Q: What does r2SCAN give for a Ga atom (bonded to 4 O; 3.71 Å from the defect) at an O vacancy (charge +2; the missing O was bonded to 1 In and 2 Ga; nearest metals Ga at 1.9 Å, In at 2.2 Å, Ga at 2.3 Å, Ga at 3.2 Å and Ga at 3.3 Å) in a-InGaO (In:Ga = 1:5) (remark: not checked against measurements; a learned potential made the glass; without the cell's charged background, about 0.2 eV higher per unit of positive charge; with the core hole its sign may differ)?
A: The initial-state chemical shift of the Ga 1s binding energy from its mean in the defect-free film is -0.03 eV and the initial-state contribution to the Ga 1s binding energy shift, referenced to the same atom with no defect present is 0.15 eV.

Task: estimate the G0W0@ωB97X-D3(BJ)//ωB97X-D3(BJ) result for gaseous MgCpPh (name: (cyclopentadienyl)(phenyl)magnesium).
Answer: binding energy of occupied level 1 counted down from the HOMO, degenerate levels counted once 8.7 eV